hydroxylated monoclinic HfO2(-111), with 2.3 terminal OH and 2.3 bridging OH per nm², Hf atom (in Cl2HHfO; bonded to O and 2 Cl, and to 3 O of the surface) of the adsorbed product of the step O-HfCl3* + H2O → O-HfCl2(OH)* + HCl (earlier: HfCl4 binds at O-H and loses Cl as HCl), coverage 0.76 per nm² by HSE06 ΔSCF on r²SCAN+rVV10 geometries (remark: not checked against measurements; the product may have lower forms; less sure for a transition metal in a compound) → core-level Hf 4f7/2 binding-energy shift (relative to Hf bonded to 4 Cl in gaseous HfCl4) -2.40 eV
a-SiO₂ (4.1 OH/nm²), hexafluoroacetylacetone (enol) adsorbed, surface cell area 1.45 nm² by transition-state theory on HSE06-D3(BJ)//r²SCAN+rVV10 (remark: not checked against measurements; one patch of a glass that a learned potential made; the slab has a lower form) → Arrhenius activation energy of molecular desorption (250 °C) 0.72 eV, log10 of the rate constant of molecular desorption in s⁻¹ (150 °C) 9.7, log10 of the rate constant of molecular desorption in s⁻¹ (250 °C) 11.3, log10 of the rate constant of molecular desorption in s⁻¹ (350 °C) 12.4